Calculated properties

When the reaction O-H* + ZrCp(NMe2)3 → O-Zr(C5H5)(NMe2)2* + HNMe2 (ZrCp(NMe2)3 = (cyclopentadienyl)tris(dimethylamido)zirconium) at a full inhibitor layer of (dimethylamino)trimethylsilane (bound by SiMe3(NMe2) + H* → SiC3H9* + C2H7N; 2.5 per nm²) on amorphous HfO2 surface bearing 6.7 OH groups per nm² (surface cell area 1.19 nm², p = 10 Pa) is calculated with transition-state theory on HSE06-D3(BJ)//r2SCAN+rVV10 (remark: not checked against measurements; a surface atom is drawn up, over an unknown barrier; an unconfirmed saddle; one patch of a glass that a learned potential made; other bonds change too; with estimated vibrations), the base-10 logarithm of the per-site net rate in s⁻¹ at 150 °C, assuming no competing reactions is -21.6, the base-10 logarithm of the per-site net rate in s⁻¹ at 250 °C, assuming no competing reactions is -18.5 and the base-10 logarithm of the per-site net rate in s⁻¹ at 350 °C, assuming no competing reactions is -16.4.